Ir2LaTi2 [I4/mmm, #139], neutral titanium monovacancy, 25-atom supercell, referenced to the pure elements by PBEsol → defect formation enthalpy ΔH_f 3.09 eV
Ag2HgSiSe3Te [Cm] by LDA → DOS near E_F (about ±0.2 eV) 0.067 states/eV per atom